DFT results

r2SCAN+rVV10 run on rutile TiO₂ codoped with 1 Ba_Ti and 2 Ta_Ti per 16 f.u., most stable configuration found, fully relaxed cell, P1 symmetry (remark: not checked against measurements; the rutile cell is partly reconstructed; the rutile cell can't hold a distortion that may lower it) finished: mean bond distance around Ti = 1.944 angstrom, minimum bond length around Ti = 1.790 angstrom, effective coordination number of Ti = 5.4, maximum atomic displacement of Ti relative to its ideal position = 0.42 angstrom, mean bond distance around Ta = 1.979 angstrom, minimum bond length around Ta = 1.884 angstrom
PBEsol ΔSCF on r2SCAN geometries run on monoclinic HfO₂ (P2₁/c), pair made of an oxygen monovacancy and substitutional magnesium on the hafnium site, charge 0, on the O site with 3 Hf at 2.04 to 2.14 Å, atom: Hf with 6 O at 2.02 to 2.15 Å, 2.3 Å from the defect (remark: such values missed their lab check, which had only other elements; the frozen core may make Hf's shifts 10 to 20% too large) finished: E_B(Hf 4f) − E_B(Hf 4f, perfect crystal) = 0.24 eV
ωB97X-D3(BJ) run on product complex of the gas-phase ligand exchange Ti(CH3)2Cp2 + AlH3 → TiH(CH3)Cp2 + AlH2(CH3), calculated as a singlet finished: r(Ti–C) of the scissile bond = 4.20 angstrom, Mayer bond order of the reaction's scissile Ti–C bond = 0.02, r(Al–H) of the scissile bond = 1.74 angstrom, Mayer bond order of the reaction's scissile Al–H bond = 0.30, distance between the Ti and H atoms that become bonded in the reaction = 1.71 angstrom, Ti-H Mayer bond order (bond formed by the reaction) = 0.61
ωB97M-V//ωB97X-D3(BJ) run on gas-phase dissociation VEtCl3 → VCl3 + C2H5 (remark: not checked against measurements) finished: BDE(0 K) = 1.59 eV
LDA on r2SCAN+rVV10 geometries run on a vacancy of O at the head-to-tail 90° domain wall on (101) in tetragonal PbTiO3, charge +2, defect at (0.5, 0.5, 0) of the non-polar parent's cell, one defect per 89 Å² of wall (remark: not checked against measurements; the periodic cell distorts the wall's potential step; uncorrected for its images' field, which can attract the wall) finished: defect-to-DW binding energy (positive means attraction) = 0.092 eV, magnitude of the defect energy difference between the two domains = 0.407 eV
DFT-r2SCAN run on junction of two bcc Mo(110) electrodes separated by H at 3.6 atoms per nm², bottom layer named first, in-plane close-packed directions parallel (remark: this method missed its lab check; an idealized interface) finished: W_sep at the weakest cut = 5.29 J/m2
r2SCAN+rVV10 run on OH-terminated amorphous SiO₂ (4.1 OH nm⁻²), band of the O-H stretch of hydrogen-bonded OH bonded to Si (the higher in wavenumber of 2 such; one mode per cell) at the reacting site before the step O-H* + SiH3(NiPr2) → O-SiH3* + HNiPr2, cell area 1.5 nm² (remark: not checked against measurements; one small patch, and a learned potential made the glass) finished: I_IR per cell (E ⊥ surface) = 0.2 km/mol
LAK on r2SCAN geometries run on amorphous In-Ga mixed oxide with a molar In-to-Ga ratio of 1:1, In atom (bonded to 6 O; to 5 O without the defect; 2.70 Å from the defect) at interstitial H (charge +1; as a hydroxyl; nearest metals In at 2.7 Å, Ga at 2.7 Å, In at 2.7 Å, Ga at 2.8 Å and In at 2.9 Å) (remark: such values missed their lab check, which had only other elements; a learned potential made the glass; includes a lasting rearrangement of the glass) finished: C_Q(¹¹⁵In) = -163 MHz
DFT-PBEsol run on polar orthorhombic (Pca21) Hf₀.₅Zr₀.₅O₂ with La on 6.25% of the cation sites and P on 6.25% of the cation sites, 0 GPa, Hf₁₄Zr₁₄La₂P₂O₆₄ quasirandom supercell, single configuration, single domain, 1-axis on the long axis, 3-axis on the polarization vector as defined from cubic fluorite (remark: not checked against measurements; the polar phase is strongly distorted; a more distorted form of the stress-free polar phase is lower) finished: stiffness tensor element c11 = 224 GPa, stiffness tensor element c22 = 277 GPa, stiffness tensor element c33 = 332 GPa, stiffness tensor element c23 = 103 GPa, stiffness tensor element c13 = 78 GPa, stiffness tensor element c12 = 101 GPa
RPBE on rescaled rev-vdW-DF2 geometries run on Mo in place of one Si atom 5.4 Å below the Si-terminated C49-TiSi2(021) surface, axes a < c < b (remark: the same calculation in rev-vdW-DF2 missed its lab check on pure metals; the real surface would probably be partly covered by its own adatoms) finished: substitution energy of Mo for Si relative to bulk Mo and bulk Si = 1.41 eV
TASK run on L12 NbRh₃ (remark: not checked against measurements) finished: ρλ at constant λ = 9.01 ×10⁻¹⁶ Ω m²
PBEsol ΔSCF on r2SCAN+rVV10 geometries run on clean RuAl(110) surface, surface Al atom (bonded to 6 Ru and 4 Al, and to Ru of the adsorbate; level with the adsorbate-free surface's top heavy atom; one of 2 alike) beside intact adsorbed (2,4-dimethylpentadienyl)(ethylcyclopentadienyl)ruthenium, coverage = 1.00/nm2 (remark: its lab check passed, but had no case like this; partly dissociated, with a bond stretched by over 18%; its calibration, in a metal, may not carry over) finished: aluminum 2p3/2 electron binding energy below the Fermi level after calibration against a single experimental peak = 71.78 eV
LAK on r2SCAN geometries run on reduced-density amorphous InGaZnO₄ (ρ = 4.75 g cm⁻³), O atom (bonded to 1 Ga and 2 Zn at 1.82 to 1.91 Å), sample 8, generated by quenching, no defect introduced (remark: such values missed their lab check; a learned potential made the glass) finished: C_Q(¹⁷O) = 4.30 MHz
rev-vdW-DF2 run on SiBr₃I adspecies on the Si termination of NbSi₂(10-12) finished: shortest I-Nb distance (adsorbate I, surface Nb) = 2.98 angstrom, shortest I-Si distance (adsorbate I, surface Si) = 3.12 angstrom, maximum Br-Si bond length within the adsorbate = 2.24 angstrom, silicon–iodine bond length in the adsorbate = 2.57 angstrom
PBE0-D3(BJ)//ωB97X-D3(BJ) run on the gas-phase dissociation ZrCl3(NSi2H6) → ZrCl3 + NSi2H6 (remark: not checked against measurements) finished: BDE(0 K) = 4.54 eV
RPBE run on CF on the bare ruthenium (0001) surface, molecular adsorption, coverage 0.99 nm⁻² finished: shortest adsorbate–surface C–Ru distance = 2.03 angstrom
HSE06 on r2SCAN+rVV10 geometries run on P42/nmc tetragonal Hf₀.₅Zr₀.₅O₂, Sc on 6.25% of cation sites, compensating O vacancies on 1.56% of O sites, Hf₁₅Zr₁₅Sc₂O₆₃ SQS supercell, one configuration, matched to the polar phase's (001) plane at -2% biaxial strain, own lowest-energy orientation (remark: not checked against measurements) finished: highest occupied level relative to that of the polar Pca2_1 film, aligned at the anions = -0.07 eV, E_CBM − E_CBM(polar Pca21 film), aligned at the anions = 0.54 eV
rev-vdW-DF2//r2SCAN+rVV10 run on clean Cu(111) surface, reaction Ta(NMe2)5 → C10H29N5Ta* + H* (by C-H scission; Ta(NMe2)5 = pentakis(dimethylamido)tantalum), 0.88 nm² supercell (remark: r2SCAN+rVV10 missed its lab check on barriers; crowded by its periodic images) finished: activation barrier from the adsorbed state = 0.69 eV, apparent activation energy relative to the separated reactants = -0.34 eV
HISS run on substitutional tungsten (W_Ga) with additional hydrogen near the a-HfO₂/a-InGa₃Zn₂O₈ heterointerface, 1.5 Å from interface 1 on the amorphous InGa₃Zn₂O₈ side (remark: one site in one model; includes a wider rearrangement of the stack; not checked against measurements) finished: E_b(H) at E_F = E_C of a-InGa₃Zn₂O₈ (vs. free H atom, E_b > 0 means bound) = 3.27 eV
DFT-r2SCAN run on m-O₂Zr, zirconium interstitial, charge +4, atom: Zr with 7 O at 1.98 to 2.47 Å and 1 Zr at 2.69 Å, part of the defect finished: ground-state Bader charge of Zr = 2.44 e, Bader charge difference Δq of Zr (defective minus pristine crystal) = -0.22 e
transition-state theory on optB88-vdW//r2SCAN+rVV10 run on a-Ta₂O₅ with a surface OH coverage of 4.7 per nm², MoCl5 adsorbed on a full inhibitor layer of butylphosphonic acid (bound by BuPO3H2 + OH* → PC4H10O3* + H2O; 4.7 per nm²), less one molecule per cell,, at a gas pressure of 10 Pa, in a 1.27 nm² simulation cell (remark: not checked against measurements; one patch of a glass that a learned potential made; the reference layer relaxed to a lower form; the slab has a lower form; with estimated vibrations) finished: lg θ_eq for molecular adsorption at 400 °C, with no reactions considered = -4.3
transition-state theory on r2SCAN+rVV10 run on clean TiN(100) surface, reaction Hf(MeCp)2Me(OMe) → Hf(MeCp)2Me* + OMe* (Hf(MeCp)2Me(OMe) = methoxo(methyl)bis(methylcyclopentadienyl)hafnium), at a gas pressure of 10 Pa, in a 1.16 nm² simulation cell (remark: this method missed its lab check on sticking probabilities; the product can fall back, so it assumes a further step that takes 1 s; with estimated vibrations) finished: base-10 logarithm of the per-site net rate in s⁻¹ at 150 °C, assuming no competing reactions = -2.2, base-10 logarithm of the per-site net rate in s⁻¹ at 250 °C, assuming no competing reactions = -5.0, base-10 logarithm of the per-site net rate in s⁻¹ at 350 °C, assuming no competing reactions = -6.9, base-10 logarithm of the per-site net rate in s⁻¹ at 450 °C, assuming no competing reactions = -8.3
DFT-PBEsol run on Ni₄ScSn (F-43m), r2SCAN-relaxed structure finished: areal ballistic conductance for transport normal to the (001) plane = 0.478 ×10¹⁵ S/m², areal ballistic conductance for transport normal to the (110) plane = 0.506 ×10¹⁵ S/m², areal ballistic conductance for transport normal to the (111) plane = 0.513 ×10¹⁵ S/m²
RPBE ΔSCF on r2SCAN+rVV10 geometries run on bare Al(111), F atom (in CF; bonded to C) of reacted CF2 (split into CF (on Al) and F (on Al)), coverage 0.91 per nm² (remark: not checked against measurements; other products may be lower) finished: ΔBE(F 1s) vs. F bonded to C in CF₂(g) (adsorbate-free surface work function Φ added) = -6.26 eV
HSE06 + Boltzmann transport with a constant relaxation time run on IrO2 (P42/mnm), r2SCAN structure (remark: the same calculation in r2SCAN missed its lab check on Hall coefficients for a constant mean free path) finished: initial slope dρ_H/dB of the ordinary Hall resistivity for B ∥ a at 295 K (negative if electron-like) = 2.46 ×10⁻¹⁰ m³/C, low-field ordinary Hall coefficient R_H at 295 K for B ∥ c = -0.801 ×10⁻¹⁰ m³/C, low-field ordinary Hall constant at 295 K, averaged over field directions (positive if hole-like) = 1.37 ×10⁻¹⁰ m³/C
DFT-r2SCAN run on amorphous In-Ga-Zn oxide (In:Ga:Zn = 2:2:1), Ga atom (bonded to 4 O; 2.32 Å from the defect) at interstitial H (charge +1; as a hydroxyl; nearest metals Ga at 2.3 Å, Ga at 2.4 Å, Ga at 2.6 Å, Zn at 2.7 Å and In at 2.7 Å) (remark: not checked against measurements; a learned potential made the glass; without the cell's charged background, about 0.2 eV higher per unit of positive charge; with the core hole its sign may differ) finished: Ga 1s binding energy shift in the initial-state approximation, relative to the Ga mean in the pristine film = 0.01 eV, Ga 1s BE shift (initial state only, same atom, defective minus pristine) = 0.17 eV
scalar-relativistic r2SCAN run on isolated system of one neutral sodium atom and one neutral ruthenium atom, lowest-lying state found, central collision (b = 0), energy in the centre-of-mass frame (remark: not checked against measurements) finished: closest-approach distance at 1 eV = 1.950 angstrom, closest-approach distance at 3 eV = 1.768 angstrom, closest-approach distance at 10 eV = 1.484 angstrom, closest-approach distance at 30 eV = 1.233 angstrom, closest-approach distance at 100 eV = 0.956 angstrom, closest-approach distance at 300 eV = 0.708 angstrom
r2SCAN ΔSCF run on amorphous Ga-Zn mixed oxide with a molar Ga-to-Zn ratio of 5:1, Ga atom (with a share of the trapped electrons; neighbours O at 1.92, 2.07 and 2.16 Å; H at 1.70 Å; nearest metal Ga at 2.54 Å; 1.17 Å from the defect) at an O vacancy holding one H (charge -1; as H on metal; the missing O was bonded to 2 Ga and 1 Zn; nearest metals Ga at 1.2 Å, Ga at 1.8 Å, Zn at 2.5 Å, Ga at 3.3 Å and Ga at 3.3 Å) (remark: not checked against measurements; a learned potential made the glass; metals trap two of the electrons, and in HSE06 such forms are almost never as stable as charge +1; without the cell's charged background, about 0.2 eV higher per unit of positive charge) finished: Ga 2p core-level binding energy shift relative to the Ga average in the defect-free film = -0.57 eV
HSE06 on r2SCAN geometries run on amorphous multicomponent oxide with In, Ga and Zn cations in a mole ratio of 5:1:6, Zn atom (bonded to 5 O; 3.76 Å from the defect) at interstitial H (charge -1; as a hydroxyl; nearest metals Zn at 2.1 Å, In at 2.4 Å, Zn at 2.5 Å, Zn at 2.6 Å and Zn at 2.9 Å) (remark: such values missed their lab check; a learned potential made the glass; the structure isn't a minimum in HSE06; it may ionize in a larger cell; metals trap two of the electrons, and in HSE06 such forms are almost never as stable as charge +1; includes a lasting rearrangement of the glass) finished: ⁶⁷Zn NQCC (C_Q) = 17.6 MHz
transition-state theory on r2SCAN+rVV10 run on amorphous MoO₃ with 4.1 OH/nm² (model of the native oxide on Mo), reaction O-H* + HfI4 → O-HfI3* + HI, at a gas pressure of 10 Pa, in a 1.46 nm² simulation cell (remark: this method missed its lab check on sticking probabilities; a structure isn't fully relaxed; includes a rearrangement of the surface; one patch of a glass that a learned potential made) finished: base-10 logarithm of the per-site net rate in s⁻¹ at 150 °C, assuming no competing reactions = 4.0, base-10 logarithm of the per-site net rate in s⁻¹ at 250 °C, assuming no competing reactions = 3.9, base-10 logarithm of the per-site net rate in s⁻¹ at 350 °C, assuming no competing reactions = 3.9, base-10 logarithm of the per-site net rate in s⁻¹ at 450 °C, assuming no competing reactions = 3.8
DFT-PBEsol run on wz-AlN with a cation-site Y concentration of 16.7%, (0001) layer biaxially strained by +3%, one quasi-random Al₄₀Y₈N₄₈ structure, one polar domain (remark: not checked against measurements) finished: stiffness tensor element c11 = 267 GPa, stiffness tensor element c12 = 108 GPa, stiffness tensor element c13 = 109 GPa, stiffness tensor element c33 = 213 GPa, stiffness tensor element c44 = 104 GPa
r2SCAN with spin–orbit coupling + Boltzmann transport with a constant relaxation time run on antiperovskite CLa₃Pb, r2SCAN-relaxed structure (remark: the same calculation in r2SCAN missed its lab check on Hall coefficients for a constant mean free path) finished: initial slope dρ_H/dB of the ordinary Hall resistivity at 295 K (negative if electron-like) = -6.74 ×10⁻¹⁰ m³/C